According to HSE06+rVV10 on r2SCAN+rVV10 geometries, one Au atom on free-standing monolayer 1H-MoS2 with three empty S columns about one ring (remark: the same calculation in r2SCAN+rVV10 missed its lab check) has an Eb at the lowest-energy site, relative to the free atom (positive = bound) of 3.97 eV, an ETS (through-sheet penetration, free atom = 0) of -2.82 eV, a most favourable site energy, adatom on the perfect sheet taken as zero of -3.17 eV and an energy relative to an adatom on the pristine sheet at the transition state for passing through of -2.02 eV.
At the RPBE on rescaled r2SCAN geometries level, the Ta_Al + O_i defect complex in cubic Al (aluminum) (Fm-3m) (supercell of 108 sites, pair distance 4.31 Å, 1 shared host neighbour, O with 4 neighbouring Al) (remark: not checked against measurements; takes r2SCAN's k-mesh correction, which is too large for this functional; the interaction reaches far, so further shells and periodic images may matter) shows a binding energy Eb (positive values indicate an attractive interaction) of 0.110 eV.
According to r2SCAN+rVV10, lone chromium atom on a free-standing one-layer 1H-WS2 membrane with a top-side S vacancy dimer (remark: this method missed its lab check) has an Eb at the lowest-energy site, relative to the free atom (positive = bound) of 2.75 eV, an ETS (through-sheet penetration, free atom = 0) of 0.93 eV, an energy at the most stable site relative to bulk Cr of 1.00 eV, an energy relative to bulk Cr at the transition state for passing through of 4.68 eV, a most favourable site energy, adatom on the perfect sheet taken as zero of -1.70 eV and an energy relative to an adatom on the pristine sheet at the transition state for passing through of 1.98 eV.
According to HSE06-D3(BJ) on r2SCAN+rVV10 geometries, unsupported defect-free monolayer hexagonal BN carrying a single selenium atom (remark: barely checked against measurements) has an Eb (most stable site, vs. free atom, positive when bound) of 0.48 eV.
According to r2SCAN+rVV10, Hf single atom + V_S(top) in free-standing 1T-ZrS2 monolayer (remark: this method missed its lab check; a lower state that displaces an atom of the sheet isn't counted; a site away from the opening is lower) has an Eb at the lowest-energy site, relative to the free atom (positive = bound) of 5.82 eV, an energy at the most stable site relative to bulk Hf of 0.86 eV and a most favourable site energy, adatom on the perfect sheet taken as zero of -0.30 eV.
According to r2SCAN+rVV10 on rev-vdW-DF2 geometries, one Zr atom on a substrate-free 1H-TaS2 single layer with an isolated S vacancy in the upper atomic plane of S (remark: this method missed its lab check; noisy, as this method makes the sheet falsely magnetic) has an Eb at the lowest-energy site, relative to the free atom (positive = bound) of 6.34 eV, an ETS (through-sheet penetration, free atom = 0) of -4.12 eV, a most favourable site energy, adatom on the perfect sheet taken as zero of 0.45 eV and an energy relative to an adatom on the pristine sheet at the transition state for passing through of 2.67 eV.
At the RPBE on r2SCAN+rVV10 geometries level, one Al atom on free-standing monolayer 1H-MoTe2 with O in place of one Te of the upper face (remark: the same calculation in r2SCAN+rVV10 missed its lab check) shows an Eb at the lowest-energy site, relative to the free atom (positive = bound) of 1.89 eV, an ETS (through-sheet penetration, free atom = 0) of 0.38 eV, a most favourable site energy, adatom on the perfect sheet taken as zero of -0.95 eV and an energy relative to an adatom on the pristine sheet at the transition state for passing through of 1.31 eV.
At the RPBE on r2SCAN+rVV10 geometries level, lone aluminum atom on a free-standing one-layer 1H-WSe2 membrane with a top-side Se vacancy dimer (remark: the same calculation in r2SCAN+rVV10 missed its lab check) shows an Eb at the lowest-energy site, relative to the free atom (positive = bound) of 2.03 eV, an ETS (through-sheet penetration, free atom = 0) of 0.56 eV, a most favourable site energy, adatom on the perfect sheet taken as zero of -1.65 eV and an energy relative to an adatom on the pristine sheet at the transition state for passing through of 0.94 eV.
According to RPBE-D3(0) on r2SCAN+rVV10 geometries, atomic nitrogen (one atom) on free-standing pristine ML 1H-MoS2 (remark: barely checked against measurements; a lower state that displaces an atom of the sheet isn't counted) has an Eb (most stable site, vs. free atom, positive when bound) of 1.43 eV and an energy relative to ½ N2 (at its deepest site) of 3.60 eV.
At the HSE06+rVV10 on r2SCAN+rVV10 geometries level, single Ta atom on defective monolayer h-BN (divacancy, free-standing) (remark: the same calculation in r2SCAN+rVV10 missed its lab check) shows an Eb at the lowest-energy site, relative to the free atom (positive = bound) of 10.51 eV, an ETS (through-sheet penetration, free atom = 0) of -9.53 eV, a most favourable site energy, adatom on the perfect sheet taken as zero of -9.83 eV and an energy relative to an adatom on the pristine sheet at the transition state for passing through of -8.85 eV.
According to r2SCAN+rVV10, single Ag atom on freestanding 1T-HfSe2 monolayer with two Se vacancies at nearest sites on opposite faces (remark: this method missed its lab check; the empty opening is metastable) has an Eb at the lowest-energy site, relative to the free atom (positive = bound) of 3.25 eV, an ETS (through-sheet penetration, free atom = 0) of -2.22 eV, an energy at the most stable site relative to bulk Ag of -0.08 eV, an energy relative to bulk Ag at the transition state for passing through of 0.95 eV, a most favourable site energy, adatom on the perfect sheet taken as zero of -1.75 eV and an energy relative to an adatom on the pristine sheet at the transition state for passing through of -0.72 eV.
According to PBEsol on rescaled r2SCAN geometries, the complex of two aluminum atoms replacing two copper atoms in cubic Cu (copper) (Fm-3m) (separated by 3.58 Å, their lattice sites by 3.57 Å, 4 host atoms adjacent to both, 108-site supercell) (remark: the same calculation in r2SCAN missed its lab check on indium's pairs in Cu and Ag; may not be converged with the k-mesh) has a binding energy Eb (positive values indicate an attractive interaction) of 0.009 eV.
At the RPBE on r2SCAN+rVV10 geometries level, one Na atom on free-standing graphene with a four-atom hole (one C and its three neighbours) (remark: the same calculation in r2SCAN+rVV10 missed its lab check) shows an Eb at the lowest-energy site, relative to the free atom (positive = bound) of 2.06 eV, an ETS (through-sheet penetration, free atom = 0) of -1.02 eV, a most favourable site energy, adatom on the perfect sheet taken as zero of -1.62 eV and an energy relative to an adatom on the pristine sheet at the transition state for passing through of -0.58 eV.
At the RPBE on r2SCAN+rVV10 geometries level, a single Pd adatom on free-standing pristine monolayer 1H-WSe2 under 4% biaxial tensile strain (remark: the same calculation in r2SCAN+rVV10 missed its lab check) shows an Eb at the lowest-energy site, relative to the free atom (positive = bound) of 1.43 eV and an ETS (through-sheet penetration, free atom = 0) of 1.16 eV.
According to HSE06+rVV10 on r2SCAN+rVV10 geometries, single tungsten adatom on suspended monolayer WS2 (1H polytype) without defects (remark: the same calculation in r2SCAN+rVV10 missed its lab check; a lower state that displaces an atom of the sheet isn't counted) has an Eb at the lowest-energy site, relative to the free atom (positive = bound) of 1.69 eV.
According to r2SCAN+rVV10, Ca adatom on free-standing 1H-WS2 monolayer with a WS_3 vacancy cut from the upper face, one W removed with three of its S neighbours (remark: this method missed its lab check) has an Eb at the lowest-energy site, relative to the free atom (positive = bound) of 4.22 eV, an ETS (through-sheet penetration, free atom = 0) of -3.02 eV, an energy at the most stable site relative to bulk Ca of -1.98 eV, an energy relative to bulk Ca at the transition state for passing through of -0.78 eV, a most favourable site energy, adatom on the perfect sheet taken as zero of -3.01 eV and an energy relative to an adatom on the pristine sheet at the transition state for passing through of -1.81 eV.
At the rev-vdW-DF2 on r2SCAN+rVV10 geometries level, free-standing h-BN monolayer with one hexagonal ring removed and its 6 rim atoms each terminated with one H, plus one Ir adatom (remark: the same calculation in r2SCAN+rVV10 missed its lab check; a lower state that displaces an atom of the sheet isn't counted) shows an Eb at the lowest-energy site, relative to the free atom (positive = bound) of 1.31 eV and a most favourable site energy, adatom on the perfect sheet taken as zero of -0.32 eV.
According to rev-vdW-DF2 on r2SCAN+rVV10 geometries, lone aluminum atom on a free-standing one-layer 1H-WS2 membrane with a top-side S vacancy dimer (remark: the same calculation in r2SCAN+rVV10 missed its lab check) has an Eb at the lowest-energy site, relative to the free atom (positive = bound) of 2.25 eV, an ETS (through-sheet penetration, free atom = 0) of 0.97 eV, a most favourable site energy, adatom on the perfect sheet taken as zero of -1.21 eV and an energy relative to an adatom on the pristine sheet at the transition state for passing through of 2.01 eV.
At the HSE06+rVV10 on r2SCAN+rVV10 geometries level, single W atom on free-standing monolayer 1H-WSe2 with one Se of the top layer substituted by O (remark: the same calculation in r2SCAN+rVV10 missed its lab check; a lower state that displaces an atom of the sheet isn't counted) shows an Eb at the lowest-energy site, relative to the free atom (positive = bound) of 3.34 eV and a most favourable site energy, adatom on the perfect sheet taken as zero of -2.16 eV.
At the rev-vdW-DF2 on r2SCAN+rVV10 geometries level, single Ti atom on freestanding monolayer h-BN with one B vacancy (remark: the same calculation in r2SCAN+rVV10 missed its lab check) shows an Eb at the lowest-energy site, relative to the free atom (positive = bound) of 11.81 eV, an ETS (through-sheet penetration, free atom = 0) of -10.58 eV, a most favourable site energy, adatom on the perfect sheet taken as zero of -10.90 eV and an energy relative to an adatom on the pristine sheet at the transition state for passing through of -9.67 eV.
At the rev-vdW-DF2 on r2SCAN+rVV10 geometries level, single Y atom on suspended graphene with one C vacancy and N substituted at all 3 rim sites (remark: the same calculation in r2SCAN+rVV10 missed its lab check) shows an Eb at the lowest-energy site, relative to the free atom (positive = bound) of 6.22 eV and a most favourable site energy, adatom on the perfect sheet taken as zero of -4.53 eV.
According to HSE06+rVV10 on r2SCAN+rVV10 geometries, single Al atom on free-standing graphene with a C monovacancy (remark: the same calculation in r2SCAN+rVV10 missed its lab check) has an Eb at the lowest-energy site, relative to the free atom (positive = bound) of 5.71 eV, an ETS (through-sheet penetration, free atom = 0) of -4.47 eV, a most favourable site energy, adatom on the perfect sheet taken as zero of -4.58 eV and an energy relative to an adatom on the pristine sheet at the transition state for passing through of -3.33 eV.
According to RPBE on r2SCAN+rVV10 geometries, single Ir atom on free-standing monolayer 1H-MoSe2 with one Se of the top layer substituted by O (remark: the same calculation in r2SCAN+rVV10 missed its lab check) has an Eb at the lowest-energy site, relative to the free atom (positive = bound) of 2.47 eV, an ETS (through-sheet penetration, free atom = 0) of -0.82 eV, a most favourable site energy, adatom on the perfect sheet taken as zero of -0.28 eV and an energy relative to an adatom on the pristine sheet at the transition state for passing through of 1.37 eV.
According to rev-vdW-DF2 on r2SCAN+rVV10 geometries, Pt single atom + V_S(top) in free-standing 1T-ZrS2 monolayer (remark: the same calculation in r2SCAN+rVV10 missed its lab check) has an Eb at the lowest-energy site, relative to the free atom (positive = bound) of 6.63 eV, an ETS (through-sheet penetration, free atom = 0) of -4.19 eV, a most favourable site energy, adatom on the perfect sheet taken as zero of -1.67 eV and an energy relative to an adatom on the pristine sheet at the transition state for passing through of 0.76 eV.